Simulation summary

| formula | theory | remark | result |
|---|---|---|---|
| amorphous 72.2HfO2·18.3Ta2O5·9.5BaO | r2SCAN+rVV10 | a learned potential made the glass; this method failed its lab check; its conductivities tend to be low | vibrational thermal conductivity at 100 K in the Allen–Feldman model 0.367 W/(m·K); vibrational thermal conductivity at 150 K in the Allen–Feldman model 0.499 W/(m·K); vibrational thermal conductivity at 200 K in the Allen–Feldman model 0.602 W/(m·K); vibrational thermal conductivity at 250 K in the Allen–Feldman model 0.679 W/(m·K); vibrational thermal conductivity at 400 K in the Allen–Feldman model 0.807 W/(m·K); vibrational thermal conductivity at 500 K in the Allen–Feldman model 0.848 W/(m·K) |
| a-As30Te56Se14 | r2SCAN+rVV10 | a learned potential made the glass; this method failed its lab check; its conductivities tend to be low | vibrational thermal conductivity at 100 K in the Allen–Feldman model 0.128 W/(m·K); vibrational thermal conductivity at 150 K in the Allen–Feldman model 0.132 W/(m·K); vibrational thermal conductivity at 200 K in the Allen–Feldman model 0.134 W/(m·K); vibrational thermal conductivity at 250 K in the Allen–Feldman model 0.135 W/(m·K); vibrational thermal conductivity at 400 K in the Allen–Feldman model 0.135 W/(m·K); vibrational thermal conductivity at 500 K in the Allen–Feldman model 0.136 W/(m·K) |
| amorphous 78.8HfO2·21.2Ta2O5 | r2SCAN+rVV10 | a learned potential made the glass; this method failed its lab check; its conductivities tend to be low | vibrational thermal conductivity at 600 K in the Allen–Feldman model 0.976 W/(m·K) |
| amorphous 52.6HfO2·16.4La2O3·15.1Ta2O5·15.8SrO | r2SCAN+rVV10 | a learned potential made the glass; this method failed its lab check; its conductivities tend to be low | vibrational thermal conductivity at 600 K in the Allen–Feldman model 0.813 W/(m·K) |
| amorphous 44.6SiO2·20.5Y2O3·34.9HfO2 | r2SCAN+rVV10 | a learned potential made the glass; this method failed its lab check; its conductivities tend to be low | vibrational thermal conductivity at 600 K in the Allen–Feldman model 0.806 W/(m·K) |
| amorphous 29.5La2O3·48.5HfO2·22Al2O3 | r2SCAN+rVV10 | a learned potential made the glass; this method failed its lab check; its conductivities tend to be low | vibrational thermal conductivity at 600 K in the Allen–Feldman model 0.868 W/(m·K) |
| a-Al0.49Si0.34La0.17O1.477N0.128 | r2SCAN+rVV10 | a learned potential made the glass; this method failed its lab check; its conductivities tend to be low | vibrational thermal conductivity at 100 K in the Allen–Feldman model 0.404 W/(m·K); vibrational thermal conductivity at 150 K in the Allen–Feldman model 0.597 W/(m·K); vibrational thermal conductivity at 200 K in the Allen–Feldman model 0.741 W/(m·K); vibrational thermal conductivity at 250 K in the Allen–Feldman model 0.846 W/(m·K); vibrational thermal conductivity at 400 K in the Allen–Feldman model 1.03 W/(m·K); vibrational thermal conductivity at 500 K in the Allen–Feldman model 1.09 W/(m·K) |
| a-Si17C49N10H24 (at.%, mass density 1.893 g cm⁻³) | r2SCAN+rVV10 | a learned potential made the glass; this method failed its lab check; its conductivities tend to be low | vibrational thermal conductivity at 600 K in the Allen–Feldman model 1.02 W/(m·K) |
| amorphous Si56La30Ti14 oxide | r2SCAN+rVV10 | a learned potential made the glass; this method failed its lab check; its conductivities tend to be low | vibrational thermal conductivity at 600 K in the Allen–Feldman model 0.820 W/(m·K) |
| amorphous In91W9 oxide | r2SCAN+rVV10 | a learned potential made the glass; this method failed its lab check; its conductivities tend to be low | vibrational thermal conductivity at 600 K in the Allen–Feldman model 0.850 W/(m·K) |
| amorphous 43.7SnO2·41.4ZnO·14.9Ga2O3 | r2SCAN+rVV10 | a learned potential made the glass; this method failed its lab check; its conductivities tend to be low | vibrational thermal conductivity at 600 K in the Allen–Feldman model 0.935 W/(m·K) |
| a-(ZnO)0.74(SnO2)0.26 | r2SCAN+rVV10 | a learned potential made the glass; this method failed its lab check; its conductivities tend to be low | vibrational thermal conductivity at 600 K in the Allen–Feldman model 0.913 W/(m·K) |
| amorphous Zn76In24 oxide | r2SCAN+rVV10 | a learned potential made the glass; this method failed its lab check; its conductivities tend to be low | vibrational thermal conductivity at 600 K in the Allen–Feldman model 0.881 W/(m·K) |
| amorphous Zn60Ga40 oxide | r2SCAN+rVV10 | a learned potential made the glass; this method failed its lab check; its conductivities tend to be low | vibrational thermal conductivity at 100 K in the Allen–Feldman model 0.467 W/(m·K); vibrational thermal conductivity at 150 K in the Allen–Feldman model 0.596 W/(m·K); vibrational thermal conductivity at 200 K in the Allen–Feldman model 0.679 W/(m·K); vibrational thermal conductivity at 250 K in the Allen–Feldman model 0.735 W/(m·K); vibrational thermal conductivity at 400 K in the Allen–Feldman model 0.821 W/(m·K); vibrational thermal conductivity at 500 K in the Allen–Feldman model 0.846 W/(m·K) |
| amorphous 57.5Al2O3·25.2SiO2·17.3TiO2 | r2SCAN+rVV10 | a learned potential made the glass; this method failed its lab check; its conductivities tend to be low | vibrational thermal conductivity at 600 K in the Allen–Feldman model 1.56 W/(m·K) |
| amorphous Al42Te58 oxide | r2SCAN+rVV10 | a learned potential made the glass; this method failed its lab check; its conductivities tend to be low | vibrational thermal conductivity at 600 K in the Allen–Feldman model 0.672 W/(m·K) |
| a-Ge49Te11Se40 | r2SCAN+rVV10 | a learned potential made the glass; this method failed its lab check; its conductivities tend to be low | vibrational thermal conductivity at 100 K in the Allen–Feldman model 0.172 W/(m·K); vibrational thermal conductivity at 150 K in the Allen–Feldman model 0.184 W/(m·K); vibrational thermal conductivity at 200 K in the Allen–Feldman model 0.189 W/(m·K); vibrational thermal conductivity at 250 K in the Allen–Feldman model 0.192 W/(m·K); vibrational thermal conductivity at 400 K in the Allen–Feldman model 0.195 W/(m·K); vibrational thermal conductivity at 500 K in the Allen–Feldman model 0.195 W/(m·K) |
| a-Hf0.78Y0.22O1.087N0.535 | r2SCAN+rVV10 | a learned potential made the glass; this method failed its lab check; its conductivities tend to be low | vibrational thermal conductivity at 100 K in the Allen–Feldman model 0.414 W/(m·K); vibrational thermal conductivity at 150 K in the Allen–Feldman model 0.559 W/(m·K); vibrational thermal conductivity at 200 K in the Allen–Feldman model 0.669 W/(m·K); vibrational thermal conductivity at 250 K in the Allen–Feldman model 0.748 W/(m·K); vibrational thermal conductivity at 400 K in the Allen–Feldman model 0.875 W/(m·K); vibrational thermal conductivity at 500 K in the Allen–Feldman model 0.915 W/(m·K) |
| amorphous 81ZrO2·19Al2O3 | r2SCAN+rVV10 | a learned potential made the glass; this method failed its lab check; its conductivities tend to be low | vibrational thermal conductivity at 100 K in the Allen–Feldman model 0.474 W/(m·K); vibrational thermal conductivity at 150 K in the Allen–Feldman model 0.695 W/(m·K); vibrational thermal conductivity at 200 K in the Allen–Feldman model 0.858 W/(m·K); vibrational thermal conductivity at 250 K in the Allen–Feldman model 0.976 W/(m·K); vibrational thermal conductivity at 400 K in the Allen–Feldman model 1.17 W/(m·K); vibrational thermal conductivity at 500 K in the Allen–Feldman model 1.23 W/(m·K) |
| amorphous Ge15Sb13Te72 | r2SCAN+rVV10 | a learned potential made the glass; this method failed its lab check; its conductivities tend to be low | vibrational thermal conductivity at 100 K in the Allen–Feldman model 0.134 W/(m·K); vibrational thermal conductivity at 150 K in the Allen–Feldman model 0.139 W/(m·K); vibrational thermal conductivity at 200 K in the Allen–Feldman model 0.140 W/(m·K); vibrational thermal conductivity at 250 K in the Allen–Feldman model 0.141 W/(m·K); vibrational thermal conductivity at 400 K in the Allen–Feldman model 0.142 W/(m·K); vibrational thermal conductivity at 500 K in the Allen–Feldman model 0.142 W/(m·K) |
| a-Si44Se56 | r2SCAN+rVV10 | a learned potential made the glass; this method failed its lab check; its conductivities tend to be low | vibrational thermal conductivity at 100 K in the Allen–Feldman model 0.145 W/(m·K); vibrational thermal conductivity at 150 K in the Allen–Feldman model 0.163 W/(m·K); vibrational thermal conductivity at 200 K in the Allen–Feldman model 0.173 W/(m·K); vibrational thermal conductivity at 250 K in the Allen–Feldman model 0.180 W/(m·K); vibrational thermal conductivity at 400 K in the Allen–Feldman model 0.189 W/(m·K); vibrational thermal conductivity at 500 K in the Allen–Feldman model 0.191 W/(m·K) |
| amorphous In70Si30 oxide | r2SCAN+rVV10 | a learned potential made the glass; this method failed its lab check; its conductivities tend to be low | vibrational thermal conductivity at 600 K in the Allen–Feldman model 0.720 W/(m·K) |
| amorphous 59.6SiO2·34CaO·6.4Al2O3 | r2SCAN+rVV10 | a learned potential made the glass; this method failed its lab check; its conductivities tend to be low | vibrational thermal conductivity at 600 K in the Allen–Feldman model 0.983 W/(m·K) |
| a-In12As38Te50 | r2SCAN+rVV10 | a learned potential made the glass; this method failed its lab check; its conductivities tend to be low | vibrational thermal conductivity at 100 K in the Allen–Feldman model 0.124 W/(m·K); vibrational thermal conductivity at 150 K in the Allen–Feldman model 0.129 W/(m·K); vibrational thermal conductivity at 200 K in the Allen–Feldman model 0.131 W/(m·K); vibrational thermal conductivity at 250 K in the Allen–Feldman model 0.132 W/(m·K); vibrational thermal conductivity at 400 K in the Allen–Feldman model 0.133 W/(m·K); vibrational thermal conductivity at 500 K in the Allen–Feldman model 0.133 W/(m·K) |
| amorphous C69B16Si15 at 2.917 g/cm³ | r2SCAN+rVV10 | a learned potential made the glass; this method failed its lab check; its conductivities tend to be low | vibrational thermal conductivity at 600 K in the Allen–Feldman model 2.04 W/(m·K) |
| amorphous 59HfO2·41TiO2 | r2SCAN+rVV10 | a learned potential made the glass; this method failed its lab check; its conductivities tend to be low | vibrational thermal conductivity at 100 K in the Allen–Feldman model 0.402 W/(m·K); vibrational thermal conductivity at 150 K in the Allen–Feldman model 0.580 W/(m·K); vibrational thermal conductivity at 200 K in the Allen–Feldman model 0.718 W/(m·K); vibrational thermal conductivity at 250 K in the Allen–Feldman model 0.820 W/(m·K); vibrational thermal conductivity at 400 K in the Allen–Feldman model 0.988 W/(m·K); vibrational thermal conductivity at 500 K in the Allen–Feldman model 1.04 W/(m·K) |
| amorphous 41.8La2O3·44HfO2·7.1PbO·7.1TeO2 | r2SCAN+rVV10 | a learned potential made the glass; this method failed its lab check; its conductivities tend to be low | vibrational thermal conductivity at 600 K in the Allen–Feldman model 0.779 W/(m·K) |
| a-Si21Sb15Te64 | r2SCAN+rVV10 | a learned potential made the glass; this method failed its lab check; its conductivities tend to be low | vibrational thermal conductivity at 600 K in the Allen–Feldman model 0.120 W/(m·K) |
| amorphous 63La2O3·37Nb2O5 | r2SCAN+rVV10 | a learned potential made the glass; this method failed its lab check; its conductivities tend to be low | vibrational thermal conductivity at 100 K in the Allen–Feldman model 0.388 W/(m·K); vibrational thermal conductivity at 150 K in the Allen–Feldman model 0.513 W/(m·K); vibrational thermal conductivity at 200 K in the Allen–Feldman model 0.601 W/(m·K); vibrational thermal conductivity at 250 K in the Allen–Feldman model 0.663 W/(m·K); vibrational thermal conductivity at 400 K in the Allen–Feldman model 0.760 W/(m·K); vibrational thermal conductivity at 500 K in the Allen–Feldman model 0.790 W/(m·K) |
| amorphous La38Ti33Hf29 oxide | r2SCAN+rVV10 | a learned potential made the glass; this method failed its lab check; its conductivities tend to be low | vibrational thermal conductivity at 100 K in the Allen–Feldman model 0.390 W/(m·K); vibrational thermal conductivity at 150 K in the Allen–Feldman model 0.534 W/(m·K); vibrational thermal conductivity at 200 K in the Allen–Feldman model 0.642 W/(m·K); vibrational thermal conductivity at 250 K in the Allen–Feldman model 0.719 W/(m·K); vibrational thermal conductivity at 400 K in the Allen–Feldman model 0.841 W/(m·K); vibrational thermal conductivity at 500 K in the Allen–Feldman model 0.879 W/(m·K) |
| a-Si0.66Zr0.22Al0.12O0.496N0.963 | r2SCAN+rVV10 | a learned potential made the glass; this method failed its lab check; its conductivities tend to be low | vibrational thermal conductivity at 100 K in the Allen–Feldman model 0.406 W/(m·K); vibrational thermal conductivity at 150 K in the Allen–Feldman model 0.622 W/(m·K); vibrational thermal conductivity at 200 K in the Allen–Feldman model 0.787 W/(m·K); vibrational thermal conductivity at 250 K in the Allen–Feldman model 0.911 W/(m·K); vibrational thermal conductivity at 400 K in the Allen–Feldman model 1.13 W/(m·K); vibrational thermal conductivity at 500 K in the Allen–Feldman model 1.21 W/(m·K) |
| amorphous 52.7Nb2O5·47.3TiO2 | r2SCAN+rVV10 | a learned potential made the glass; this method failed its lab check; its conductivities tend to be low | vibrational thermal conductivity at 100 K in the Allen–Feldman model 0.424 W/(m·K); vibrational thermal conductivity at 150 K in the Allen–Feldman model 0.592 W/(m·K); vibrational thermal conductivity at 200 K in the Allen–Feldman model 0.710 W/(m·K); vibrational thermal conductivity at 250 K in the Allen–Feldman model 0.794 W/(m·K); vibrational thermal conductivity at 400 K in the Allen–Feldman model 0.932 W/(m·K); vibrational thermal conductivity at 500 K in the Allen–Feldman model 0.977 W/(m·K) |